Relaxed structures from a DFT study of O on As's site next to Si on Ga's site in GaAs (F-43m)

They can include metastable forms and reference structures, such as a clean host or a free molecule. Learned potentials proposed many of the starting structures, and made any amorphous part.

A periodic cell (As127Ga127OSi, charge +2), relaxed in HSE06:
256
Lattice="-11.367 11.367 11.367 11.367 -11.367 11.367 11.367 11.367 -11.367" pbc="T T T"
As 9.949 9.949 -7.116
Ga 8.508 8.509 -5.75
Ga 14.193 8.524 -5.667
Ga 11.359 11.36 -5.674
Ga 8.524 14.194 -5.667
As 9.967 7.127 -4.312
As 7.127 9.967 -4.312
As 12.746 9.93 -4.231
As 9.929 12.747 -4.231
Ga 8.801 5.394 -3.131
Ga 5.394 8.802 -3.132
Ga 14.22 5.679 -2.85
Ga 5.678 14.22 -2.85
Ga 17.053 2.847 -2.839
Ga 5.678 2.854 -2.802
Ga 2.853 5.678 -2.802
Ga 11.337 8.5 -2.79
Ga 8.5 11.337 -2.79
Ga 2.846 17.054 -2.839
As 18.474 1.428 -1.42
As 1.481 1.481 -1.408
As 9.972 4.228 -1.391
As 15.63 4.268 -1.419
As 4.433 4.434 -1.381
As 12.799 7.101 -1.418
As 4.228 9.972 -1.391
As 7.1 12.799 -1.418
As 4.268 15.63 -1.419
As 1.427 18.474 -1.42
As 9.751 9.751 -1.326
O 7.248 7.248 -0.584
Ga 0.036 0.037 -0.002
Ga 5.681 -0.004 0.008
Ga 17.044 0.012 -0.009
Ga 8.508 2.814 0.014
Ga 2.934 2.935 -0.001
Ga 14.198 2.859 -0.004
Ga -0.004 5.681 0.008
Ga 11.37 5.714 -0.003
Ga 2.813 8.509 0.013
Ga 11.284 11.284 0.03
Ga 5.714 11.37 -0.003
Ga 2.859 14.199 -0.004
Ga 0.012 17.045 -0.009
Ga 5.935 5.936 0.076
Si 8.298 8.299 0.08
As 1.431 -1.41 1.417
As 7.098 -1.422 1.428
As -1.41 1.431 1.417
As 4.274 1.439 1.419
As 9.946 1.419 1.427
As 15.62 1.434 1.413
As 1.438 4.274 1.419
As 7.145 4.286 1.431
As 12.766 4.278 1.424
As -1.422 7.098 1.428
As 4.286 7.145 1.431
As 9.896 7.125 1.423
As 1.418 9.947 1.427
As 7.125 9.896 1.423
As 12.784 9.937 1.425
As 4.278 12.767 1.425
As 9.937 12.784 1.425
As 1.433 15.621 1.413
Ga 2.842 0.01 2.843
Ga 8.515 0.001 2.846
Ga 14.194 0.013 2.823
Ga 19.895 0.005 2.825
Ga 0.01 2.842 2.843
Ga 11.359 2.846 2.847
Ga 5.679 2.859 2.841
Ga 17.042 2.855 2.831
Ga 2.859 5.68 2.841
Ga 14.202 5.694 2.842
Ga 0 8.515 2.846
Ga 2.846 11.359 2.847
Ga 0.013 14.195 2.823
Ga 5.693 14.203 2.842
Ga 2.855 17.042 2.831
Ga 0.004 19.895 2.825
Ga 5.675 -2.842 2.852
Ga -2.842 5.675 2.852
Ga 8.533 5.669 2.896
Ga 5.668 8.533 2.896
Ga 11.359 8.556 2.855
Ga 8.556 11.359 2.855
As 15.622 -1.415 4.237
As 18.477 1.433 4.244
As -1.415 15.622 4.237
As 1.433 18.478 4.244
As 7.103 -4.262 4.264
As 4.249 -1.417 4.272
As 9.94 -1.42 4.261
As 1.416 1.416 4.271
As 7.1 1.433 4.26
As 12.783 1.425 4.259
As -1.417 4.25 4.272
As 4.264 4.265 4.272
As 9.96 4.261 4.292
As 15.624 4.269 4.258
As -4.263 7.103 4.264
As 1.433 7.101 4.26
As 7.103 7.103 4.288
As 12.77 7.107 4.258
As -1.42 9.94 4.261
As 9.948 9.948 4.291
As 4.26 9.961 4.292
As 1.424 12.784 4.259
As 7.107 12.77 4.258
As 4.269 15.624 4.258
Ga 14.172 -2.819 5.636
Ga 17.025 0.035 5.635
Ga -2.82 14.172 5.636
Ga 0.035 17.026 5.635
Ga 11.371 -5.684 5.693
Ga 8.521 -2.841 5.683
Ga 5.675 0.005 5.684
Ga 11.355 0.008 5.675
Ga 2.836 2.837 5.69
Ga 8.516 2.841 5.696
Ga 14.199 2.853 5.674
Ga 0.005 5.676 5.684
Ga 5.678 5.679 5.705
Ga 11.372 5.692 5.704
Ga -2.841 8.521 5.683
Ga 2.84 8.516 5.696
Ga 8.524 8.524 5.708
Ga -5.684 11.372 5.693
Ga 0.007 11.355 5.675
Ga 5.691 11.372 5.704
Ga 2.853 14.2 5.674
As 12.807 -7.095 7.119
As 4.263 -4.262 7.101
As 9.943 -4.264 7.102
As 15.596 -4.298 7.054
As 7.101 -1.418 7.1
As 12.777 -1.42 7.096
As 4.247 1.411 7.112
As 9.943 1.42 7.108
As 15.626 1.43 7.095
As 1.411 4.247 7.112
As -4.262 4.264 7.101
As 7.098 4.257 7.118
As 12.793 4.265 7.112
As -1.418 7.101 7.1
As 4.257 7.098 7.118
As 9.949 7.108 7.121
As 15.624 7.106 7.099
As -4.264 9.944 7.102
As 1.419 9.943 7.108
As 7.107 9.949 7.121
As -7.095 12.807 7.119
As -1.42 12.778 7.096
As 4.264 12.793 7.112
As -4.298 15.596 7.054
As 1.43 15.627 7.095
As 7.106 15.625 7.099
Ga 11.381 -8.517 8.536
Ga 8.525 -5.688 8.523
Ga 5.684 -2.841 8.523
Ga 11.357 -2.842 8.521
Ga 2.823 -0.012 8.534
Ga 8.521 -0.004 8.525
Ga 14.175 0.033 8.5
Ga -0.012 2.823 8.534
Ga 5.671 2.832 8.532
Ga 11.361 2.847 8.521
Ga -2.841 5.685 8.523
Ga 2.831 5.671 8.532
Ga 8.522 5.682 8.532
Ga -5.688 8.526 8.523
Ga -0.005 8.522 8.525
Ga 5.681 8.523 8.532
Ga 11.373 8.534 8.534
Ga -8.518 11.382 8.536
Ga -2.842 11.357 8.521
Ga 2.846 11.361 8.521
Ga 8.534 11.373 8.534
Ga 0.032 14.175 8.5
As 9.949 -7.101 9.947
As 7.104 -4.264 9.941
As 12.78 -4.262 9.946
As 4.259 -1.424 9.944
As 9.943 -1.426 9.946
As 7.1 1.414 9.945
As -1.424 4.26 9.944
As 9.946 4.261 9.948
As -4.264 7.105 9.941
As 1.413 7.1 9.945
As 7.102 7.103 9.95
As -7.102 9.95 9.947
As -1.427 9.943 9.946
As 4.261 9.946 9.948
As -4.263 12.781 9.946
As 1.354 1.354 9.959
As 12.779 1.427 9.951
As 4.235 4.236 9.951
As 9.969 9.969 9.954
As 1.427 12.78 9.951
Ga 8.527 -8.52 11.367
Ga 5.685 -5.677 11.368
Ga 8.525 -2.851 11.368
Ga 2.852 -2.84 11.374
Ga 5.683 -0.006 11.366
Ga 11.363 -0.008 11.364
Ga 2.802 2.803 11.367
Ga 8.525 2.832 11.358
Ga -2.84 2.852 11.374
Ga -5.677 5.686 11.368
Ga -0.007 5.683 11.366
Ga 5.67 5.671 11.357
Ga -8.521 8.527 11.367
Ga -2.851 8.525 11.368
Ga 2.832 8.526 11.358
Ga 8.534 8.534 11.357
Ga -0.009 11.363 11.364
As 7.105 -7.1 12.786
As 4.263 -4.26 12.793
As 7.102 -1.428 12.784
As 4.254 1.412 12.783
As 9.946 1.415 12.781
As -4.261 4.264 12.793
As 1.411 4.255 12.783
As 7.1 4.254 12.773
As -7.1 7.106 12.786
As -1.428 7.103 12.784
As 4.254 7.101 12.773
As 9.956 7.106 12.772
As 1.414 9.946 12.781
As 7.105 9.956 12.772
Ga 5.685 -2.839 14.215
Ga 2.841 0.005 14.216
Ga 8.531 -0.013 14.198
Ga 0.005 2.841 14.216
Ga 5.68 2.838 14.194
Ga -2.839 5.685 14.215
Ga 2.838 5.681 14.194
Ga 8.537 5.671 14.17
Ga -0.014 8.531 14.198
Ga 5.671 8.538 14.17
As 4.26 -1.416 15.635
As 1.424 1.424 15.638
As 7.095 1.407 15.611
As -1.417 4.26 15.635
As 4.257 4.257 15.619
As 1.406 7.096 15.611
As 7.103 7.103 15.574
Ga 5.68 -5.68 17.048
Ga 2.834 -2.835 17.049
Ga -2.835 2.834 17.049
Ga -5.68 5.68 17.048
Ga 5.697 5.697 16.985
Ga 0.01 0.011 17.07
Ga 2.845 2.846 17.06
As 1.428 -1.412 18.483
As -1.412 1.429 18.483

A periodic cell (As127Ga127OSi), relaxed in HSE06:
256
Lattice="-11.367 11.367 11.367 11.367 -11.367 11.367 11.367 11.367 -11.367" pbc="T T T"
Ga 11.371 8.543 -8.533
As 12.786 7.122 -7.105
As 9.946 9.953 -7.105
As 7.103 12.787 -7.103
Ga 11.377 5.703 -5.67
Ga 17.01 5.703 -5.68
Ga 8.533 8.531 -5.675
Ga 5.689 11.362 -5.677
Ga 8.516 14.213 -5.678
As 7.131 4.262 -4.263
As 9.937 12.792 -4.251
As 12.791 4.294 -4.231
As 18.397 4.293 -4.232
As 9.959 7.123 -4.243
As 7.114 9.945 -4.246
Ga 17.01 2.845 -2.823
Ga 11.377 2.855 -2.822
Ga 8.538 5.691 -2.835
Ga 14.199 5.733 -2.792
Ga 5.678 8.51 -2.849
Ga 11.37 8.552 -2.807
Ga 8.534 11.371 -2.809
Ga 5.675 14.215 -2.844
As 12.786 1.42 -1.404
As 18.45 1.423 -1.423
As 4.263 4.244 -1.446
As 9.959 4.283 -1.403
As 15.606 4.274 -1.398
As 7.109 7.105 -1.421
As 4.242 9.931 -1.446
As 9.974 9.97 -1.362
As 7.087 12.789 -1.412
As 4.247 15.652 -1.442
As 12.8 7.185 -1.341
Ga 11.371 -0.008 0.018
Ga 17.04 -0.004 0.004
Ga 2.839 2.826 -0.023
Ga 14.195 2.848 0.023
Ga 8.533 2.85 0.006
Ga 5.678 5.677 -0.016
Ga 11.37 5.718 0.026
Ga 2.831 8.479 -0.047
Ga 8.519 8.534 0.009
Ga 5.643 11.363 -0.02
Ga 2.832 14.223 -0.018
Ga 8.505 14.208 0.022
Ga 5.667 17.055 -0.004
As 1.42 -1.406 1.405
As 12.787 -1.437 1.436
As 4.268 1.425 1.411
As 9.946 1.421 1.427
As 15.624 1.421 1.43
As 21.305 1.417 1.411
As 1.417 4.244 1.405
As 7.114 4.28 1.419
As 12.78 4.278 1.44
As -1.403 7.087 1.408
As 4.242 7.08 1.406
As 9.974 7.164 1.445
As 1.426 9.919 1.394
As 7.034 9.92 1.395
As -1.395 12.789 1.41
As 4.239 12.792 1.41
As 7.072 15.629 1.423
As 1.415 15.661 1.39
As 9.893 12.777 1.465
Ga 5.673 -2.837 2.838
Ga 2.841 0.008 2.834
Ga 8.517 -0.005 2.838
Ga 14.208 -0.007 2.85
Ga 19.884 -0.003 2.837
Ga -0.006 2.834 2.834
Ga 5.689 2.849 2.837
Ga 17.052 2.844 2.841
Ga -2.831 5.676 2.834
Ga 2.83 5.662 2.834
Ga 8.534 5.716 2.845
Ga 0.013 8.51 2.833
Ga 5.643 8.506 2.837
Ga 8.442 11.327 2.802
Ga -2.801 11.366 2.841
Ga 2.83 11.356 2.83
Ga 0.015 14.224 2.831
Ga 5.658 14.203 2.847
Ga -2.815 17.062 2.837
Ga 2.832 17.065 2.832
Ga 11.359 2.847 2.852
Ga 14.206 5.699 2.857
Ga 11.385 8.611 2.891
As 7.083 -4.265 4.264
As 4.257 -1.412 4.262
As 9.938 -1.431 4.258
As 15.634 -1.43 4.267
As 1.418 1.422 4.262
As 7.103 1.423 4.262
As 12.785 1.421 4.264
As -1.42 4.256 4.265
As 4.26 4.258 4.263
As 9.937 4.275 4.266
As 15.633 4.272 4.262
As -4.243 7.105 4.266
As 1.421 7.087 4.264
As 7.087 7.113 4.263
As 12.789 7.136 4.267
As -1.395 9.936 4.264
As 4.239 9.935 4.266
As 9.893 9.991 4.252
As -4.214 12.788 4.263
As 1.421 12.79 4.265
As 7.078 12.789 4.264
As -1.398 15.643 4.264
As 4.239 15.638 4.26
As -4.247 18.47 4.261
Ga 8.527 -2.862 5.68
Ga 14.206 -2.865 5.667
Ga 2.828 -2.818 5.689
Ga -0.008 0.01 5.689
Ga 5.685 -0.001 5.686
Ga 11.361 -0.007 5.675
Ga 2.841 2.837 5.689
Ga 8.516 2.848 5.688
Ga 14.208 2.847 5.678
Ga 0.008 5.665 5.692
Ga 5.675 5.682 5.69
Ga 11.36 5.705 5.676
Ga -2.805 8.509 5.689
Ga 2.832 8.508 5.698
Ga 8.505 8.547 5.683
Ga -5.605 11.354 5.698
Ga 0.015 11.356 5.699
Ga 5.658 11.372 5.677
Ga -2.806 14.214 5.688
Ga 2.83 14.224 5.699
Ga 8.439 14.254 5.729
Ga -5.659 17.042 5.683
As 9.956 -4.297 7.089
As 15.63 -4.288 7.086
As 4.239 -4.239 7.116
As 1.413 -1.402 7.12
As 7.11 -1.428 7.103
As 12.784 -1.437 7.085
As 4.266 1.421 7.113
As 9.947 1.423 7.097
As 15.627 1.421 7.099
As 1.423 4.247 7.122
As -4.272 4.276 7.108
As 7.095 4.267 7.118
As 12.79 4.281 7.089
As -1.406 7.082 7.121
As 4.247 7.083 7.127
As 9.942 7.135 7.087
As -4.218 9.923 7.115
As 1.414 9.916 7.136
As 7.072 9.949 7.104
As -7.048 12.741 7.103
As -1.398 12.79 7.117
As 4.239 12.786 7.113
As 9.881 12.814 7.085
Ga 14.201 -5.795 8.414
Ga 11.377 8.66 8.393
Ga 8.518 -5.689 8.519
Ga 11.372 -2.87 8.503
Ga 5.685 -2.843 8.528
Ga 2.839 0.016 8.541
Ga 8.536 -0.007 8.518
Ga 14.197 -0.008 8.503
Ga -0.007 2.835 8.546
Ga 5.673 2.842 8.549
Ga 11.375 2.85 8.507
Ga -2.838 5.675 8.544
Ga 8.529 5.703 8.517
Ga 14.201 5.725 8.5
Ga -5.684 8.53 8.523
Ga 5.667 8.521 8.53
Ga -2.815 11.362 8.537
Ga 2.832 11.358 8.54
Ga 8.499 11.37 8.51
Ga -5.659 14.208 8.517
Ga 2.834 5.659 8.566
Ga 0.009 8.475 8.576
As 9.956 -7.119 9.912
As 7.108 -4.262 9.947
As 12.799 -4.334 9.874
As 9.964 -1.434 9.928
As 7.124 1.425 9.947
As 12.788 1.423 9.929
As 9.961 4.28 9.923
As -4.268 7.103 9.947
As 7.099 7.106 9.945
As 12.769 7.187 9.866
As -7.124 9.963 9.91
As 9.941 9.965 9.917
As -4.247 12.786 9.944
As 4.271 -1.408 9.953
As 1.422 1.426 9.977
As -1.425 4.246 9.976
As 4.242 4.231 10.005
As 1.402 7.024 10.028
As -1.41 9.931 9.965
As 4.248 9.932 9.961
Ga 8.527 -8.528 11.346
Ga 11.372 -5.705 11.338
Ga 11.376 5.735 11.317
Ga -8.533 8.541 11.339
Ga 8.529 8.535 11.349
Ga -5.691 11.367 11.347
Ga 5.685 -5.681 11.366
Ga 8.555 -2.856 11.352
Ga 5.734 -0.034 11.352
Ga 11.38 -0.009 11.351
Ga 8.562 2.848 11.351
Ga 5.683 5.682 11.372
Ga -2.838 8.507 11.376
Ga 2.834 8.498 11.383
Ga 2.868 -2.737 11.471
Ga 0.018 0.049 11.453
Ga 2.785 2.842 11.461
Ga 0.01 5.551 11.501
As 7.109 -7.105 12.78
As 4.271 -4.255 12.8
As 7.154 -1.428 12.78
As 4.33 1.4 12.794
As 7.149 4.274 12.765
As -7.119 7.119 12.774
As -1.426 7.076 12.807
As 4.243 7.068 12.804
As 9.957 7.123 12.772
As -4.27 9.942 12.778
As 7.097 9.936 12.784
As 1.539 -1.206 13.003
As 1.311 4.033 13.029
Ga 5.733 -2.857 14.175
Ga 5.762 2.856 14.196
Ga 2.799 5.613 14.193
Ga -2.868 5.669 14.212
Ga -0.003 8.502 14.22
Ga 5.676 8.505 14.209
Si 3.071 0.2 14.408
Ga -0.13 2.413 14.67
O 2.538 1.277 15.485
As 4.33 -1.414 15.609
As 4.32 4.262 15.582
As 1.417 7.069 15.628
As -1.486 4.244 15.655
Ga -0.13 0.461 16.622
Ga 3.02 2.61 16.819
Ga -0.001 5.619 17.033
Ga 5.673 -5.66 17.05
Ga 2.785 -2.748 17.05
As 1.311 -1.18 18.242
As 1.47 4.078 18.286
As 4.242 -4.204 18.439
Ga 2.799 -0.016 19.822
Ga -0.001 2.825 19.828
As 1.417 1.42 21.277
Ga -0.003 0.012 22.711

A periodic cell (As127Ga127OSi, charge +2), relaxed in DD-r2SCAN (8.6% exact exchange):
256
Lattice="-11.3152 11.3152 11.3152 11.3152 -11.3152 11.3152 11.3152 11.3152 -11.3152" pbc="T T T"
As 9.903 9.904 -7.081
Ga 8.47 8.471 -5.72
Ga 14.129 8.486 -5.64
Ga 11.307 11.308 -5.646
Ga 8.485 14.13 -5.64
As 9.917 7.095 -4.285
As 7.094 9.918 -4.285
As 12.69 9.886 -4.211
As 9.885 12.691 -4.211
Ga 8.747 5.384 -3.099
Ga 5.383 8.748 -3.099
Ga 5.652 2.839 -2.789
Ga 16.975 2.834 -2.824
Ga 2.838 5.653 -2.789
Ga 14.155 5.654 -2.834
Ga 11.287 8.463 -2.778
Ga 8.462 11.288 -2.778
Ga 5.653 14.156 -2.834
Ga 2.832 16.976 -2.824
As 12.733 1.409 -1.407
As 18.389 1.421 -1.411
As 1.473 1.474 -1.4
As 9.921 4.214 -1.381
As 15.558 4.249 -1.41
As 4.407 4.409 -1.377
As 12.74 7.069 -1.409
As 4.212 9.922 -1.381
As 1.407 12.734 -1.407
As 7.068 12.741 -1.409
As 4.248 15.559 -1.41
As 1.42 18.39 -1.412
As 9.711 9.712 -1.324
O 7.209 7.211 -0.6
Ga 0.035 0.036 0.001
Ga 5.654 -0.004 0.01
Ga 16.966 0.012 -0.006
Ga 8.468 2.802 0.017
Ga 14.133 2.846 -0.001
Ga 2.918 2.919 0.003
Ga -0.005 5.655 0.01
Ga 11.318 5.687 0
Ga 2.8 8.47 0.017
Ga 11.234 11.235 0.031
Ga 5.686 11.319 0
Ga 2.845 14.135 -0.001
Ga 0.011 16.967 -0.006
Ga 5.901 5.902 0.066
Si 8.258 8.259 0.069
As 1.423 -1.404 1.413
As 7.065 -1.415 1.424
As -1.405 1.424 1.413
As 4.254 1.432 1.416
As 9.9 1.413 1.423
As 15.549 1.427 1.41
As 1.43 4.255 1.416
As 7.109 4.269 1.424
As 12.708 4.259 1.421
As -1.416 7.066 1.424
As 4.267 7.111 1.424
As 9.85 7.092 1.416
As 1.411 9.901 1.423
As 7.09 9.851 1.417
As 12.725 9.892 1.42
As 4.257 12.709 1.421
As 9.891 12.726 1.42
As 1.426 15.55 1.41
Ga 5.649 -2.829 2.841
Ga 11.303 -2.823 2.822
Ga 2.829 0.01 2.833
Ga 8.476 0 2.836
Ga 14.129 0.013 2.813
Ga 19.804 0.005 2.815
Ga 0.009 2.83 2.833
Ga 5.653 2.847 2.829
Ga 11.307 2.833 2.837
Ga 16.964 2.841 2.822
Ga -2.83 5.65 2.841
Ga 2.846 5.654 2.829
Ga 14.138 5.668 2.832
Ga -0.001 8.477 2.836
Ga 11.306 8.517 2.843
Ga -2.824 11.304 2.822
Ga 2.832 11.308 2.837
Ga 8.515 11.307 2.843
Ga 0.012 14.131 2.813
Ga 5.667 14.139 2.832
Ga 2.84 16.965 2.821
Ga 0.003 19.805 2.815
Ga 8.492 5.643 2.883
Ga 5.642 8.494 2.883
As 7.07 -4.243 4.247
As 9.895 -1.413 4.244
As 15.55 -1.409 4.221
As 7.067 1.427 4.242
As 12.725 1.418 4.242
As 18.392 1.425 4.229
As 15.552 4.25 4.242
As -4.244 7.071 4.247
As 1.426 7.069 4.243
As 12.711 7.075 4.24
As -1.415 9.896 4.244
As 1.417 12.726 4.243
As 7.074 12.712 4.24
As -1.41 15.552 4.221
As 4.248 15.553 4.242
As 1.423 18.394 4.229
As 4.23 -1.41 4.255
As 1.409 1.41 4.254
As -1.411 4.231 4.255
As 4.244 4.245 4.255
As 9.913 4.242 4.273
As 7.069 7.071 4.27
As 4.241 9.915 4.274
As 9.902 9.903 4.272
Ga 14.11 -2.806 5.616
Ga 16.947 0.032 5.615
Ga -2.807 14.111 5.616
Ga 0.031 16.948 5.615
Ga 11.319 -5.658 5.669
Ga 8.482 -2.828 5.66
Ga 5.649 0.005 5.66
Ga 11.303 0.008 5.652
Ga 2.823 2.824 5.666
Ga 8.477 2.828 5.672
Ga 14.134 2.84 5.651
Ga 0.004 5.65 5.66
Ga 5.652 5.653 5.681
Ga 11.319 5.666 5.68
Ga -2.829 8.483 5.66
Ga 2.827 8.478 5.672
Ga 8.484 8.486 5.684
Ga -5.659 11.32 5.67
Ga 0.007 11.304 5.652
Ga 5.664 11.321 5.68
Ga 2.839 14.136 5.651
As 15.529 -4.277 7.03
As -4.279 15.53 7.03
As 12.746 -7.063 7.088
As 4.243 -4.242 7.071
As 9.897 -4.244 7.072
As 7.068 -1.411 7.07
As 12.719 -1.413 7.067
As 4.227 1.405 7.082
As 9.897 1.413 7.078
As 15.555 1.423 7.066
As -4.244 4.244 7.071
As 1.404 4.229 7.082
As 7.065 4.238 7.088
As 12.734 4.246 7.081
As -1.412 7.069 7.07
As 4.237 7.066 7.088
As 9.902 7.075 7.09
As 15.552 7.074 7.069
As -4.245 9.898 7.072
As 1.412 9.898 7.078
As 7.074 9.904 7.09
As -7.064 12.748 7.088
As -1.414 12.72 7.067
As 4.244 12.735 7.081
As 1.422 15.556 7.066
As 7.073 15.554 7.069
Ga 11.328 -8.479 8.499
Ga 8.486 -5.662 8.487
Ga 5.658 -2.828 8.487
Ga 11.305 -2.829 8.485
Ga 2.81 -0.011 8.498
Ga 8.482 -0.004 8.489
Ga 14.113 0.03 8.465
Ga -0.012 2.811 8.498
Ga 5.645 2.819 8.495
Ga 11.31 2.833 8.485
Ga 2.818 5.646 8.495
Ga -2.829 5.659 8.487
Ga 8.483 5.656 8.495
Ga -5.663 8.487 8.487
Ga -0.005 8.483 8.489
Ga 5.655 8.485 8.495
Ga 11.32 8.495 8.498
Ga -8.48 11.329 8.499
Ga -2.831 11.306 8.485
Ga 2.832 11.311 8.485
Ga 8.494 11.321 8.498
Ga 0.028 14.114 8.465
As 9.903 -7.069 9.904
As 7.071 -4.244 9.899
As 12.721 -4.243 9.903
As 4.24 -1.417 9.902
As 9.897 -1.419 9.903
As 1.348 1.349 9.915
As 7.067 1.408 9.902
As -1.418 4.241 9.902
As 4.216 4.217 9.908
As 9.901 4.241 9.905
As -4.246 7.073 9.899
As 1.406 7.069 9.902
As 7.069 7.07 9.907
As -7.07 9.904 9.904
As -1.421 9.898 9.903
As 4.24 9.902 9.905
As 9.922 9.924 9.91
As -4.244 12.723 9.903
Ga 8.487 -8.482 11.318
Ga 5.659 -5.651 11.319
Ga 2.838 -2.827 11.324
Ga 8.485 -2.837 11.319
Ga 5.657 -0.006 11.317
Ga 11.311 -0.008 11.315
Ga -2.828 2.839 11.324
Ga 2.79 2.791 11.318
Ga 8.486 2.82 11.309
Ga 5.644 5.645 11.308
Ga -5.653 5.66 11.319
Ga -0.007 5.658 11.317
Ga -8.483 8.488 11.318
Ga -2.838 8.486 11.319
Ga 2.819 8.487 11.309
Ga 8.494 8.496 11.308
Ga -0.009 11.312 11.315
As 7.072 -7.068 12.731
As 4.244 -4.241 12.737
As 7.07 -1.42 12.73
As 4.235 1.406 12.727
As 9.9 1.409 12.726
As -4.242 4.245 12.737
As 1.405 4.236 12.727
As 7.067 4.235 12.718
As -7.069 7.074 12.731
As -1.422 7.071 12.729
As 4.234 7.069 12.718
As 9.91 7.074 12.717
As 1.407 9.901 12.726
As 7.072 9.911 12.717
Ga 5.654 2.826 14.132
Ga 8.497 5.646 14.109
Ga 2.825 5.655 14.132
Ga 5.645 8.498 14.109
Ga 5.659 -2.826 14.153
Ga 2.827 0.005 14.153
Ga 0.004 2.828 14.153
Ga -2.827 5.66 14.153
As 7.063 1.403 15.545
As 1.401 7.064 15.545
As 7.07 7.071 15.507
As 4.24 -1.41 15.565
As 1.417 1.418 15.569
As -1.411 4.241 15.565
As 4.237 4.238 15.55
Ga 5.669 5.671 16.912
Ga 5.654 -5.654 16.973
Ga 2.82 -2.822 16.974
Ga 0.009 0.01 16.994
Ga -2.823 2.821 16.974
Ga 2.831 2.833 16.984
Ga -5.655 5.655 16.973
As 1.421 -1.405 18.4
As -1.407 1.422 18.401
